DFT results

rev-vdW-DF2 gives the reaction cyclo[CH2CH2CH2CHCH]* → cyclo[CH2CH2CHCHCH]* + H* on Ru(10-11) (remark: this method missed its lab check) an activation energy from the adsorbed reactant of 0.14 eV and an E_TS − E(gas-phase reactant) of -1.65 eV.
optB88-vdW//rev-vdW-DF2 gives SiH3I* → SiH2I* + H* on Ru/Si-terminated RuSi(110) with the CsCl structure (remark: the same calculation in rev-vdW-DF2 missed its lab check; a pose with a barely broken bond is lower; it probably has a faster way to split) an activation energy from the adsorbed reactant of 0.29 eV.